{"compound": "CH3CH(CH3)CH3 adsorbed on Si-terminated tetragonal WSi2(112)", "method": "rev-vdW-DF2", "remark": "this method missed its lab check on binding energies", "adsorption free energy in the harmonic approximation at 200 °C and 10 Pa [eV]": 0.70, "adsorption free energy in the harmonic approximation at 300 °C and 10 Pa [eV]": 0.92, "adsorption free energy in the harmonic approximation at 400 °C and 10 Pa [eV]": 1.13}
{"compound": "F-43m GaAs containing 6.9×10²⁰ cm⁻³ of Sn_Ga defects (3.12% of Ga sites)", "system": "periodically repeated neutral dopants, lattice constants fixed at the undoped r2SCAN values, no SOC", "method": "LAK on r2SCAN geometries", "remark": "the same calculation in HSE06 missed its lab check; the sampled k-points may miss some valleys", "EF relative to the VB edge [eV]": 1.930, "doping-induced increase in optical bandgap [eV]": 0.567, "optical (conductivity) effective mass of electrons [m0]": 0.221, "ħω_p [eV]": 2.07}
{"compound": "MoOBr3_ads on molybdenum (321)", "method": "optB88-vdW//rev-vdW-DF2", "remark": "the same calculation in rev-vdW-DF2 missed its lab check on binding energies; some starts fell apart, so it may be short-lived", "adsorption free energy in the harmonic approximation at 200 °C and 10 Pa [eV]": -5.19, "adsorption free energy in the harmonic approximation at 300 °C and 10 Pa [eV]": -4.88, "adsorption free energy in the harmonic approximation at 400 °C and 10 Pa [eV]": -4.58}
{"compound": "amorphous SiO2 with 4.1×10¹⁴ OH/cm²", "system": "reaction O-H* + GeH4 → O-GeH3* + H2, in-plane cell area 1.45 nm², pressure of the gas 10 Pa", "method": "transition-state theory on ωB97M-V//r2SCAN+rVV10", "remark": "r2SCAN+rVV10 missed its lab check on sticking probabilities; one patch of a glass that a learned potential made; the adsorbed and transition states count from slightly different forms of the surface; the slab has a lower form", "Arrhenius activation energy Ea with the adsorbed state as initial state, T = 250 °C [eV]": 1.75, "log10(k/s⁻¹) from the adsorbed state at 250 °C": -5.6}
{"compound": "electron-impact ion-pair formation from gas-phase Ru(CO)(PH3) producing Ru(CO)⁻ and PH3⁺", "method": "CCSD(T)//ωB97X-D3(BJ)", "remark": "not checked against measurements; a ground state's spin is unsure; spin-contaminated", "thermochemical threshold at 0 K [eV]": 9.76}
{"compound": "gaseous TiCpCl2", "system": "name: dichloro(cyclopentadienyl)titanium", "method": "binary-encounter-Bethe (BEB) theory on Hartree-Fock orbitals with an ωB97M-V threshold", "remark": "not checked against measurements; Hartree-Fock's electronic state may differ from DFT's", "10 eV total electron ionisation (EI) cross-section [Å²]": 0.453, "12 eV total electron ionisation (EI) cross-section [Å²]": 1.09, "15 eV total electron ionisation (EI) cross-section [Å²]": 3.27, "20 eV total electron ionisation (EI) cross-section [Å²]": 7.57, "30 eV total electron ionisation (EI) cross-section [Å²]": 13.6, "50 eV total electron ionisation (EI) cross-section [Å²]": 18.6}
{"compound": "H:Si0.5Ge0.5(100)-(2×1) with both atoms of every dimer singly H-terminated", "system": "surface Ge atom (bonded to H and 2 Ge, and to Cl of the adsorbate; level with the adsorbate-free surface's top heavy atom) beside reacted SOCl2 (split into ClOS (on Si) and Cl (on Ge)), at a coverage of 0.82/nm²", "method": "r2SCAN ΔSCF on r2SCAN+rVV10 geometries", "remark": "its lab check passed, but had no case like this; one random arrangement of the alloy; a 3p hole stands in for the 3d one; other products may be lower", "Ge 3d5/2 BE (vs. E_vac of the adsorbate-free surface, one-point calibration to experiment) [eV]": 34.51, "Ge 3d5/2 CLS relative to the substrate component [eV]": 0.88, "initial-state part of BE(Ge 3d5/2) − BE(substrate Ge 3d5/2) [eV]": 0.55, "core-hole screening contribution to the Ge 3d5/2 BE shift relative to the substrate signal [eV]": 0.33}
{"compound": "aluminium", "space_group": "No. 225", "system": "Ag replacing Al at the coherent twin interface with (111) twin plane", "method": "PBEsol on rescaled r2SCAN geometries (VASP)", "remark": "not checked against measurements", "segregation energy at the site closest to the fault plane (negative = bound) [eV]": 0.000, "segregation energy at the lowest-energy site near the fault (negative = bound) [eV]": -0.013}
{"compound": "NbCl4/NbSi2(10-12) (Si-terminated)", "method": "rev-vdW-DF2", "remark": "this method missed its lab check on binding energies", "adsorption free energy in the harmonic approximation at 200 °C and 10 Pa [eV]": -1.43, "adsorption free energy in the harmonic approximation at 300 °C and 10 Pa [eV]": -1.13, "adsorption free energy in the harmonic approximation at 400 °C and 10 Pa [eV]": -0.84}
{"compound": "elemental silicon", "space_group": "No. 227", "system": "under [100] uniaxial compressive stress", "method": "RPBE", "compressive load per unit instantaneous area at 0.8% axial shortening [GPa]": 0.97, "compressive load per unit instantaneous area at 2% axial shortening [GPa]": 2.39, "compressive load per unit instantaneous area at 4% axial shortening [GPa]": 4.63, "compressive load per unit instantaneous area at 6% axial shortening [GPa]": 6.65, "compressive load per unit instantaneous area at 8% axial shortening [GPa]": 8.32, "compressive load per unit instantaneous area at 10% axial shortening [GPa]": 9.58}
{"compound": "bare (-111) surface of monoclinic ZrO2", "system": "reaction Zr* + 4 Hhfac(g) → Zr vacancy holding 4 H + Zr(hfac)4(g) at a top Zr atom (originally bonded to 6 O), periodic surface cell, 1.33 nm² in area", "method": "RPBE//r2SCAN+rVV10", "remark": "r2SCAN+rVV10 missed its lab check on which materials etch", "overall reaction energy, normalized per atom removed [eV]": -1.37}
{"compound": "non-crystalline InGaZnO4 formed by cooling at 270 kelvin per picosecond", "system": "O atom (bonded to 1 In, 1 Ga and 2 Zn; 3.78 Å from the defect) at an O vacancy (charge 0; the missing O was bonded to 1 In and 2 Ga; nearest metals Ga at 1.7 Å, In at 2.0 Å, Ga at 2.1 Å, Ga at 3.0 Å and Zn at 3.3 Å)", "method": "DFT (r2SCAN)", "remark": "not checked against measurements; a learned potential made the glass; with the core hole its sign may differ", "initial-state O 1s binding energy relative to the average for oxygen in the defect-free film [eV]": 0.40, "initial-state O 1s core-level shift (CLS) from the same atom's binding energy in the pristine structure [eV]": -0.36}